Crystal & Space group & Method & Remark & Energy of formation [eV per atom] \\
\hline
In2Ga3As4Sb & I-4m2 & DFT-LDA & doubtful: it includes the strain energy of another functional's geometry & -0.2 \\
Ba-Ag-In compound Ba$_2$Ag$_6$In & P$\bar{3}$m1 & DFT (PBEsol) & - & -0.2 \\
V-Co-Pd compound V$_2$CoPd & P4/mmm & r2SCAN+rVV10 & - & -0.1 \\
Mg-Ti-Au compound MgTiAu$_4$ & Cmmm & DFT (PBEsol) & - & -0.5 \\
Ba-Sr-Pd-Ag compound BaSrPdAg & F$\bar{4}$3m & r2SCAN meta-GGA & - & -0.4 \\
Ti$_5$WGe$_2$Si$_2$ & Cmmm & rev-vdW-DF2 & doubtful: it includes the strain energy of another functional's geometry & -0.4 \\
ordered Pt$_2$AgSe$_{1.5}$S$_{1.5}$ & P3m1 & TPSS & doubtful: it includes the strain energy of another functional's geometry & -0.2 \\
Zr-Zn-In compound Zr$_2$ZnIn & P4/mmm & r2SCAN+D3(BJ) & - & -0.4 \\